| compound | space group | system | functional | remark | ²⁷Al nuclear quadrupole coupling constant (NQCC) [MHz] | ∫(ρ↑ − ρ↓) dV over the atom's Voronoi cell [electrons] |
|---|---|---|---|---|---|---|
| alpha-alumina | R-3c | pair made of a Zr-for-Al substitution and a Ge-for-Al substitution (Zr(Al)–Ge(Al)), charge -1, spin 1/2, about C3 symmetry, nucleus: Al with 6 O at 1.85 to 1.98 Å, 4.75 Å from the atom with the most spin, mean of 3 alike | PBEsol on HSE06 geometries | - | 2.19 | 0.002 |
| aluminum nitride | - | pair made of a Ge-for-Al substitution and a Be-for-Al substitution (Ge(Al)–Be(Al)), charge -1, spin 1/2, about Cs symmetry, nucleus: Al with 4 N at 1.89 to 1.90 Å, 5.19 Å from the atom with the most spin, mean of 2 alike | r2SCAN on HSE06 geometries | this charge is never the stable one | 1.87 | 0.005 |